ordered InTe0.5Se0.5, nanosheet, -3% biaxial strain in its plane / DFT-LDA / calculated band gap 0.98 eV
CoPd2PtSi4 (Pm), +2% uniaxial strain along [010] / DFT (PBEsol) / unit-cell parameter a 5.359 Å / cell parameter along the b axis 3.501 Å / lattice parameter c 5.912 Å / crystal density 8.670 g cm⁻³ / mean nearest-neighbour distance 2.354 Å / smallest first-neighbour distance of silicon 2.312 Å
CHf5N4 (R-3m), +1% biaxial strain in the (0001) plane / PET-OMAD-S (machine-learned potential) / E_strain 3.333 meV/atom / mean in-plane normal stress in the tension-positive convention 4.519 GPa
SZn (P63mc) / DFT (PBEsol) / unit-cell parameter a 3.789 Å / lattice parameter c 61.89 Å / crystal density 4.204 g cm⁻³ / mean nearest-neighbour distance 2.320 Å / smallest first-neighbour distance of sulfur 2.320 Å / longest S–X distance (X = first-shell neighbor) 2.325 Å; vs observed: SZn (wurtzite, P63mc): density = 4.075 g/cm³
HfO6SnSr2 (I4/m), at 6 GPa / DFT (PBE) / mean atomic volume 13.3 A^3/atom
Al3Ga3PSb5 (P3m1) / DFT (PBE) / crystal density 4.499 g cm⁻³ / mean nearest-neighbour distance 2.613 Å / unit-cell parameter a 4.313 Å / lattice parameter c 21.30 Å / ⟨d⟩ from the Sb site to its 4 NNs 2.673 Å
CdSe (P63mc) / HSE06@PBE / calculated band gap 1.24 eV; vs observed: CdSe (phase not stated): band gap = 1.73 eV (bulk macrocrystals)
PtSi4Ti3 (Amm2) / DFT (PBEsol) / crystal density 6.566 g cm⁻³ / mean nearest-neighbour distance 2.561 Å / unit-cell parameter a 3.358 Å / cell parameter along the b axis 6.246 Å / lattice parameter c 10.88 Å / mean first-shell distance ⟨R⟩ for the Ti site 2.712 Å
Al8As5Sb3 (Cm) / PBE+SOC (remark: doubtful: it includes the strain energy of another functional's geometry) / enthalpy of formation -0.33 eV per atom
C6NbTa2Ti2V (Amm2), -4.5% uniaxial strain along [001], other dimensions held / DFT (PBEsol) / near-Fermi-level density of states (DOS, window half-width ≈ 0.4 eV) 0.366 states/eV per atom / E_strain 50.76 meV/atom / axial stress under uniaxial loading (tensile positive) -37.98 GPa
AuCu2Ni3Sn2 (Pm), -1.2% biaxial strain in the (001) plane / DFT (PBEsol) / mean atomic volume 13.8 A^3/atom
Ga2AlP3 (Imm2) / HSE06@PBE / calculated direct gap Eg,dir 2.808 eV
tetragonal Ruddlesden-Popper Hf2O7Sr3 (I4/mmm), +1.6% biaxial strain in the (001) plane / DFT (PBE) / mean atomic volume 15.4 A^3/atom
Cs2CdPbH6 (Fm-3m) / PET-MAD-S 1.6 (machine-learned potential) / VRH shear modulus G 19.27 GPa / Young's modulus (Voigt–Reuss–Hill average) 47.61 GPa / elastic constant C11 45.82 GPa / elastic constant C12 22.09 GPa / elastic constant C44 26.67 GPa / Poisson's ratio (Voigt–Reuss–Hill average) 0.235
BaHfO6SrTi (F-43m) / DFT (PBEsol) / crystal density 6.962 g cm⁻³ / mean nearest-neighbour distance 2.151 Å / unit-cell parameter a 8.052 Å / ⟨d⟩ from the Ti site to its 6 NNs 1.964 Å
BaPb3 (R-3m), +2% uniaxial strain along [0001] / DFT-LDA / mean atomic volume 31.6 A^3/atom
ordered Zr0.75Hf0.25O2 (Pmm2), -0.75% uniaxial strain along [100] / DFT (PBEsol) (remark: doubtful) / hole eff. mass (directional harmonic avg.) 1.191 m_e
As2EuPdPt (P4/nmm), +3% biaxial strain in the (001) plane, other dimensions held / DFT (PBE) / net magnetic moment μ 1.37 Bohr magnetons per atom
CsCl-type AuY / DFT (PBE) (remark: without LO-TO splitting) / highest-frequency Γ mode without LO–TO splitting 97 1/cm
Mg2O3Zn (P3m1), -2.4% biaxial strain in the (0001) plane / DFT (r2SCAN) / lattice strain Δd/d0 of the (0001) planes 2.599 %
delafossite AlCuO2 (R-3m), +1.2% biaxial strain in the (0001) plane / DFT-LDA / E_strain 3.067 meV/atom / mean in-plane normal stress in the tension-positive convention 4.159 GPa
CuLi2Sb (F-43m), +2% biaxial strain in the (001) plane / DFT (PBEsol) / crystal density 5.314 g cm⁻³ / mean nearest-neighbour distance 2.725 Å / smallest first-neighbour distance of lithium 2.725 Å / longest Li–X distance (X = first-shell neighbor) 2.725 Å / lattice strain Δd/d0 of the (001) planes -2.166 %
Cd4SSeTe2 (Pm), -3% biaxial strain in the (001) plane / B3PW91 / calculated band gap 1.16 eV
C6PbSi5 (P3m1), -0.8% biaxial strain in the (10-10) plane / PET-MAD-S 1.6 (machine-learned potential) / E_strain 1.862 meV/atom / mean in-plane normal stress in the tension-positive convention -3.364 GPa